First-principles data

MgSc$_{3}$Au$_{2}$ (P4/mmm), neutral Mg-on-Sc antisite defect (Mg$_\text{Sc}$) (14-fold site), 54-atom host supercell, chemical potentials taken from the elemental phases by DFT-HSE06 (remark: doubtful: it includes the strain energy of another functional's geometry) => E$_{form}$ 0.32 eV
In$_{6}$GaP$_{4}$As$_{3}$ (Cm), neutral H interstitial defect (H$_\text{i}$), 28-atom host supercell, chemical potentials taken from the elemental phases by r2SCAN+D3(BJ)-ATM (remark: doubtful: it includes the strain energy of another functional's geometry) => E$_{form}$ 1.40 eV
ScSi$_{2}$TaO$_{8}$ (I$\bar{4}$), neutral Ta-on-Si antisite defect (Ta$_\text{Si}$) (site 1 of 2), 24-atom host supercell, chemical potentials taken from the elemental phases by DFT-HSE06 (remark: doubtful: it includes the strain energy of another functional's geometry) => E$_{form}$ 1.86 eV
K$_{3}$WS$_{4}$ (I$\bar{4}$3m), neutral vacancy on the W sublattice (V$_\text{W}$), 32-atom host supercell, chemical potentials taken from the elemental phases by SevenNet-0 (machine-learned potential) => E$_{form}$ 6.75 eV
Hf$_{3}$Zr$_{2}$S$_{6}$Se$_{4}$ (P3m1), neutral vacancy on the Zr sublattice (V$_\text{Zr}$) (next to 6 S), 45-atom host supercell, chemical potentials taken from the elemental phases by rVV10 => E$_{form}$ 6.99 eV
Mg$_{3}$Cd$_{3}$Se$_{4}$Te$_{2}$ (P1), neutral vacancy on the Mg sublattice (V$_\text{Mg}$) (site 1 of 3), 24-atom host supercell, chemical potentials taken from the elemental phases by DFT-HSE06 (remark: doubtful: it includes the strain energy of another functional's geometry) => E$_{form}$ 5.20 eV
Ga6NP5 (P3m1), neutral Ga vacancy (site 2 of 6), 48-atom cell, from the pure elements by r2SCAN+D4 (remark: doubtful) => E$_{form}$ 4.37 eV
K$_{2}$P$_{3}$ (Fmmm), neutral vacancy on the P sublattice (V$_\text{P}$) (4-fold site), P-rich case, periodic cell with 30 atoms by DFT-HSE06 => E$_{form}$ 1.12 eV
Ba$_{2}$CaSnTe$_{4}$ (P2/m), neutral vacancy on the Te sublattice (V$_\text{Te}$) (next to 3 Ba, 2 Ca and 1 Sn), 32-atom host supercell, chemical potentials taken from the elemental phases by DFT-PBEsol => E$_{form}$ 3.51 eV
Y$_{3}$Cu$_{2}$Al (P4/mmm), neutral vacancy on the Al sublattice (V$_\text{Al}$), 24-atom host supercell, chemical potentials taken from the elemental phases by DFT-HSE06 (remark: doubtful: it includes the strain energy of another functional's geometry) => E$_{form}$ 1.77 eV
MgAl$_{2}$Se$_{4}$ (I$\bar{4}$), neutral vacancy on the Mg sublattice (V$_\text{Mg}$), 35-atom host supercell, chemical potentials taken from the elemental phases by DFT-HSE06 (remark: doubtful: it includes the strain energy of another functional's geometry) => E$_{form}$ 5.44 eV
Ti$_{4}$WC$_{4}$N (R$\bar{3}$m), neutral N-on-C antisite defect (N$_\text{C}$) (next to 3 Ti and 3 W), 40-atom host supercell, chemical potentials taken from the elemental phases by SG4 (remark: doubtful: it includes the strain energy of another functional's geometry) => E$_{form}$ -1.27 eV